DFT results

Crystal & Space group & Functional & ρλ product along the least favorable axis [×10⁻¹⁶ Ω m²] \\
\hline
Al8NiSc2 & P4/mmm & r²SCAN & 33.4 \\